formula & space group & case & functional & remark & isotropic ¹¹B hyperfine coupling a [MHz] & axial ¹¹B hyperfine coupling b (A∥ = a + 2b) [MHz] \\
\hline
cubic boron nitride & F$\bar{4}$3m & C-vacancy pair (C$_{\mathrm{N}}$–V$_{\mathrm{B}}$), charge -1, spin 1/2, about Cs symmetry, nucleus: B with 4 N at 1.52 to 1.59 Å, 1.52 Å from the atom with the most spin, mean of 2 alike, the lower in isotropic coupling's size of 2 such & HSE06 & in a test radical the isotropic part was over 25% off the all-electron value & -11.1 & 2.54 \\